Task: estimate the DFT-PBE result for Ti2NbGe6 (C222) (-3% biaxial strain in the (010) plane).
Answer: density of states within about 0.2 eV of the Fermi level 0.344 states/eV per atom, energy relative to the unstrained cell 30.85 meV/atom and mean in-plane stress, positive in tension -10.94 GPa

Task: estimate the r2SCAN+rVV10 result for hafnium ditelluride (#164).
Answer: density of states within about 0.2 eV of the Fermi level 0.149 states/eV per atom

Q: What does DFT-PBE give for Fe2ZrSi2 (#139)?
A: The density of states within about 0.2 eV of the Fermi level is 0.832 states/eV per atom.

Q: What does AM05 give for CoCu4 (#166)?
A: The density of states within about 0.2 eV of the Fermi level is 0.599 states/eV per atom, the spin polarisation near the Fermi level is -46.88 % and the largest spin moment on one atom is 1.558 μB.

Q: What does DFT (LDA) give for HfP (P63/mmc)?
A: The density of states within about 0.2 eV of the Fermi level is 0.499 states/eV per atom and the mean Fermi velocity is 4.994 10⁵ m/s.

Task: estimate the DFT-PBEsol result for PtCo3SiS2 (#166).
Answer: density of states within about 0.2 eV of the Fermi level 0.802 states/eV per atom, spin polarisation near the Fermi level 0.61 % and largest spin moment on one atom 0.705 μB

Q: What does DFT-PBE give for B2NSb (P-6m2) (on the lattice of B2NAs)?
A: The density of states within about 0.2 eV of the Fermi level is 0.085 states/eV per atom.

Q: What does WC give for Pd3AgCu2Sn2 (Pm) (+1.6% biaxial strain in the (001) plane, other dimensions held)?
A: The density of states within about 0.2 eV of the Fermi level is 0.379 states/eV per atom, the energy relative to the unstrained cell is 7.554 meV/atom and the mean in-plane stress, positive in tension is 4.543 GPa.

Task: estimate the LDA (VWN) result for PtNi3Al4 (#146) (constrained to the PtNi3Ga4 lattice).
Answer: density of states within about 0.2 eV of the Fermi level 0.285 states/eV per atom

Task: estimate the DFT-r2SCAN result for Cd3GeO4 (#8).
Answer: density of states within about 0.2 eV of the Fermi level 0.154 states/eV per atom

Q: What does LAK give for rock salt tantalum carbide (-3% strain applied along the [111] axis)?
A: The density of states within about 0.2 eV of the Fermi level is 0.283 states/eV per atom and the mean Fermi velocity is 10.42 10⁵ m/s.

Task: estimate the DFT-PBEsol result for Hf2TiC3 (#164) (biaxially strained by +1.5% in the (0001) plane).
Answer: density of states within about 0.2 eV of the Fermi level 0.154 states/eV per atom

Task: estimate the DFT-r2SCAN result for a sheet of NbSSe (+0.5% biaxial strain in its plane).
Answer: density of states within about 0.2 eV of the Fermi level 0.939 states/eV per atom, energy relative to the unstrained cell 0.822 meV/atom and mean in-plane stress, positive in tension 0.687 N/m

Q: What does DFT-PBEsol give for CSi3 (R3m) (-1.2% biaxial strain in the (0001) plane)?
A: The density of states within about 0.2 eV of the Fermi level is 0.234 states/eV per atom, the mean Fermi velocity is 8.389 10⁵ m/s and the mean in-plane stress, positive in tension is -2.399 GPa.

Q: What does DFT (LDA) give for GeSi4C (#156) (biaxially strained by -2% in the (0001) plane)?
A: The density of states within about 0.2 eV of the Fermi level is 0.163 states/eV per atom.

Task: estimate the DFT-PBE result for indium (#221).
Answer: density of states within about 0.2 eV of the Fermi level 0.567 states/eV per atom and mean Fermi velocity 12.97 10⁵ m/s